First-principles data

Crystal; Symmetry; Functional; Result
Zr5Cd3; P4/mmm; r2SCAN; "Bader partial charge averaged over Zr sites 0.59 e; Bader partial charge averaged over Cd sites -0.90 e"
FeIr6Ga5; Immm; r2SCAN; "Bader partial charge averaged over Fe sites 0.88 e; Bader partial charge averaged over Ir sites -0.88 e; Bader partial charge averaged over Ga sites 0.89 e"
Mg3P2; P4_2/nmc; r2SCAN; "Bader partial charge averaged over Mg sites 1.62 e; Bader partial charge averaged over P sites -2.43 e"
FeSO3; Pnma; r2SCAN+U; "Bader partial charge averaged over Fe sites 1.53 e; Bader partial charge averaged over S sites 2.60 e; Bader partial charge averaged over O sites -1.38 e"
SrCaZnAl; F-43m; r2SCAN; "Bader partial charge averaged over Sr sites 1.23 e; Bader partial charge averaged over Ca sites 1.31 e; Bader partial charge averaged over Zn sites -1.02 e; Bader partial charge averaged over Al sites -1.51 e"
Na2Pb3ThTe6; C2/m; r2SCAN+rVV10; "Bader partial charge averaged over Na sites 0.85 e; Bader partial charge averaged over Pb sites 0.81 e; Bader partial charge averaged over Th sites 2.03 e; Bader partial charge averaged over Te sites -1.03 e"
K2Ce(PO4)2; I4_1/amd; r2SCAN; "Bader partial charge averaged over K sites 0.90 e; Bader partial charge averaged over Ce sites 2.54 e; Bader partial charge averaged over P sites 3.87 e; Bader partial charge averaged over O sites -1.51 e"
NiPd3Zn4; I4/mmm; r2SCAN; "Bader partial charge averaged over Ni sites -0.15 e; Bader partial charge averaged over Pd sites -0.51 e; Bader partial charge averaged over Zn sites 0.42 e"
RbMgSbS3; P2_1/m; r2SCAN+rVV10; "Bader partial charge averaged over Rb sites 0.83 e; Bader partial charge averaged over Mg sites 1.66 e; Bader partial charge averaged over Sb sites 1.27 e; Bader partial charge averaged over S sites -1.25 e"
Ca4Sb2N; I4/mmm; r2SCAN+rVV10; "Bader partial charge averaged over Ca sites 1.40 e; Bader partial charge averaged over Sb sites -1.84 e; Bader partial charge averaged over N sites -1.89 e"
EuPtGe3; I4mm; r2SCAN; "Bader partial charge averaged over Eu sites 1.40 e; Bader partial charge averaged over Pt sites -1.21 e; Bader partial charge averaged over Ge sites -0.06 e"
Na2SnGeCl6; R3; r2SCAN+rVV10; "Bader partial charge averaged over Na sites 0.88 e; Bader partial charge averaged over Sn sites 1.31 e; Bader partial charge averaged over Ge sites 1.18 e; Bader partial charge averaged over Cl sites -0.71 e"
Sc2Ni2Ge; C2/c; r2SCAN; "Bader partial charge averaged over Sc sites 1.53 e; Bader partial charge averaged over Ni sites -1.05 e; Bader partial charge averaged over Ge sites -0.96 e"
Ni4InSn6; I-42m; r2SCAN; "Bader partial charge averaged over Ni sites -0.38 e; Bader partial charge averaged over In sites 0.25 e; Bader partial charge averaged over Sn sites 0.21 e"
DyAuPb; F-43m; r2SCAN; "Bader partial charge averaged over Dy sites 1.67 e; Bader partial charge averaged over Au sites -1.38 e; Bader partial charge averaged over Pb sites -0.29 e"
La2Pt4Ga3; Cmce; r2SCAN; "Bader partial charge averaged over La sites 1.59 e; Bader partial charge averaged over Pt sites -1.14 e; Bader partial charge averaged over Ga sites 0.46 e"